{"formula": "Ru (10-15) GB + 2 C (interstitial, sites 1 and 3)", "xc": "r²SCAN", "ΔE_seg per defect [eV]": -1.34, "excess volume per unit area [angstrom]": 0.443}
{"formula": "Σ11(332) grain boundary in Mo with a vacancy at its most open atomic site", "xc": "r²SCAN", "ΔE_seg per defect [eV]": -3.01, "grain-boundary energy γ_GB [J m-2]": 1.95, "excess volume per unit area [angstrom]": 0.239, "specific resistance γ_R [fΩ m²]": 0.868}
{"formula": "O-segregated Σ13(510) molybdenum grain boundary (interstitial position 1)", "xc": "r²SCAN", "ΔE_seg per defect [eV]": -2.24, "grain-boundary energy γ_GB [J m-2]": 0.54, "excess volume per unit area [angstrom]": 0.315}
{"formula": "a Σ11(113) grain boundary in Rh with B in hole 1", "xc": "r²SCAN", "ΔE_seg per defect [eV]": -0.71, "grain-boundary energy γ_GB [J m-2]": -0.44, "excess volume per unit area [angstrom]": 0.485, "specific resistance γ_R [fΩ m²]": 0.352}
{"formula": "Σ27(115) grain boundary in Cu with a vacancy at the loose site", "xc": "r²SCAN", "ΔE_seg per defect [eV]": -0.177, "grain-boundary energy γ_GB [J m-2]": 1.77, "excess volume per unit area [angstrom]": 1.01, "specific resistance γ_R [fΩ m²]": 0.414}
{"formula": "Σ = 11 (332) boundary in copper with sulfur segregated to the large-volume substitutional site", "xc": "r²SCAN", "ΔE_seg per defect [eV]": -0.47, "grain-boundary energy γ_GB [J m-2]": 0.54, "excess volume per unit area [angstrom]": 0.760, "specific resistance γ_R [fΩ m²]": 0.492}
{"formula": "W Σ3(112) grain boundary with C at interstitial site 1 (2-fold supercell)", "xc": "r2SCAN (our DFT code, on a learned potential's structure, mesh ang: 24)", "ΔE_seg per defect [eV]": -1.72}
{"formula": "(11-22) boundary between ruthenium grains with C inserted in cavity 1 and O in cavity 3", "xc": "HSE06 (our DFT code, on a learned potential's structure, coarse mesh)", "ΔE_seg per defect [eV]": -0.76, "grain-boundary energy γ_GB [J m-2]": -0.19}
{"formula": "Ru (10-13) GB co-doped with C (interstitial position 1) and S (large-volume substitutional position)", "xc": "HSE06 (our DFT code, on a learned potential's structure, coarse mesh)", "ΔE_seg per defect [eV]": -1.18}
{"formula": "Ir Σ9(221) GB + V_Ir (loose site)", "xc": "r2SCAN (our DFT code, on a learned potential's structure, grain ang: 15, mesh ang: 45, relaxed ang: 11)", "ΔE_seg per defect [eV]": -1.47, "grain-boundary energy γ_GB [J m-2]": 1.50}
{"formula": "Σ3(111) grain boundary of tungsten with solute F in interstice 1", "xc": "r²SCAN", "ΔE_seg per defect [eV]": -2.73, "grain-boundary energy γ_GB [J m-2]": 0.11, "excess volume per unit area [angstrom]": 0.606, "specific resistance γ_R [fΩ m²]": 1.677}
{"formula": "a Σ5(210) grain boundary in Cu with S in hole 3 and C for its tight atom, in a 2-fold cell", "xc": "r²SCAN", "ΔE_seg per defect [eV]": -0.52, "grain-boundary energy γ_GB [J m-2]": 0.42, "excess volume per unit area [angstrom]": 1.11}
{"formula": "a (10-13) grain boundary in Ru with Cl in hole 1", "xc": "PET-MAD (a learned potential)", "ΔE_seg per defect [eV]": -0.4, "excess volume per unit area [angstrom]": 0.834}
{"formula": "Σ3(112) grain boundary of tungsten with solute H in interstice 1", "xc": "r²SCAN", "ΔE_seg per defect [eV]": -0.61, "grain-boundary energy γ_GB [J m-2]": 0.0500, "excess volume per unit area [angstrom]": 0.185}
{"formula": "(11-24) grain boundary in Ru with interstitial N at site 2", "xc": "r2SCAN (VASP, on a learned potential's structure, cutoff ev: 450, mesh ang: 32, semicore: True)", "ΔE_seg per defect [eV]": -1.37}
{"formula": "Σ5(210) copper grain boundary with carbon segregated to interstitial site 3 in a 2-fold supercell", "xc": "r2SCAN (VASP, on a learned potential's structure, cutoff ev: 450, mesh ang: 32)", "ΔE_seg per defect [eV]": -0.88, "grain-boundary energy γ_GB [J m-2]": 0.52}
{"formula": "(11-24) grain boundary in Ru with interstitial S at site 2", "xc": "r2SCAN+rVV10 (VASP, on a learned potential's structure, coarse mesh)", "ΔE_seg per defect [eV]": -1.92, "grain-boundary energy γ_GB [J m-2]": 1.11}
{"formula": "Σ11(113) Ir GB with H inserted interstitially at position 1", "xc": "r2SCAN (VASP, on a learned potential's structure, cutoff ev: 450, mesh ang: 32)", "ΔE_seg per defect [eV]": -0.42, "grain-boundary energy γ_GB [J m-2]": 0.0400}
{"formula": "Σ13(320) grain boundary in Mo (second structure) with C atoms at interstitial sites 1 and 2", "xc": "r2SCAN (our DFT code, on a learned potential's structure, mesh ang: 32)", "ΔE_seg per defect [eV]": -2.33}
{"formula": "(10-12) GB in ruthenium missing its loosely packed atom", "xc": "r2SCAN (our DFT code, on a learned potential's structure, coarse mesh)", "ΔE_seg per defect [eV]": -0.42}
{"formula": "Σ11(332) Rh GB with C inserted interstitially at position 1", "xc": "r²SCAN", "ΔE_seg per defect [eV]": -0.18, "grain-boundary energy γ_GB [J m-2]": 1.11, "excess volume per unit area [angstrom]": 0.294, "specific resistance γ_R [fΩ m²]": 0.408}
{"formula": "Σ3(112) grain boundary in Rh with S at interstitial site 1 and Cl at interstitial site 3", "xc": "r²SCAN", "ΔE_seg per defect [eV]": -1.34, "grain-boundary energy γ_GB [J m-2]": -1.47, "excess volume per unit area [angstrom]": 2.70, "specific resistance γ_R [fΩ m²]": 1.127}
{"formula": "Σ7(123) grain boundary in Mo with S at interstitial site 1 and O substituted at the tight site in a 2-fold supercell", "xc": "LDA (Quantum ESPRESSO, on a learned potential's structure, mesh ang: 32)", "ΔE_seg per defect [eV]": -2.02, "grain-boundary energy γ_GB [J m-2]": 0.3}
{"formula": "Ru (10-14) grain boundary (structure 2) with O at interstitial site 2", "xc": "LDA (VASP, on a learned potential's structure)", "ΔE_seg per defect [eV]": -2.49}
{"formula": "Σ = 11 (113) boundary in iridium with phosphorus segregated to the large-volume substitutional site", "xc": "r2SCAN (VASP, on a learned potential's structure, cutoff ev: 450, mesh ang: 32)", "ΔE_seg per defect [eV]": -1.69, "grain-boundary energy γ_GB [J m-2]": -1.61}
{"formula": "a Σ7(123) grain boundary in W with B in hole 1", "xc": "r²SCAN", "ΔE_seg per defect [eV]": -3.48, "grain-boundary energy γ_GB [J m-2]": -0.43, "excess volume per unit area [angstrom]": 0.503}
{"formula": "Cu Σ5(210) GB (structure 2) co-doped with C (interstitial site 2) and O (loose substitutional site)", "xc": "HSE06 (our DFT code, on a learned potential's structure, coarse mesh)", "ΔE_seg per defect [eV]": -0.9, "grain-boundary energy γ_GB [J m-2]": -0.0400}
{"formula": "Σ5(310) grain boundary in Cu with substitutional O at the loose site", "xc": "r2SCAN (VASP, on a learned potential's structure, cutoff ev: 450, mesh ang: 32)", "ΔE_seg per defect [eV]": -0.67}
{"formula": "a Σ11(332) grain boundary in Ir with Cl for its roomy atom and Cl for its tight atom", "xc": "r2SCAN (our DFT code, on a learned potential's structure, mesh ang: 24)", "ΔE_seg per defect [eV]": -2.72}
{"formula": "a (20-21) grain boundary in Ru with S in hole 1 and O for its roomy atom", "xc": "r²SCAN", "ΔE_seg per defect [eV]": -1.67, "grain-boundary energy γ_GB [J m-2]": -1.21, "excess volume per unit area [angstrom]": 1.03, "specific resistance γ_R [fΩ m²]": 0.925}
{"formula": "a Σ13(510) grain boundary in W with B in hole 1 and Si for its roomy atom", "xc": "r²SCAN", "ΔE_seg per defect [eV]": -1.67, "excess volume per unit area [angstrom]": 1.11, "specific resistance γ_R [fΩ m²]": 1.257}
{"formula": "Σ = 19 (331) grain boundary in Rh with O inserted into cavity 1", "xc": "HSE06 (VASP, on a learned potential's structure, mesh ang: 20)", "ΔE_seg per defect [eV]": -1.17}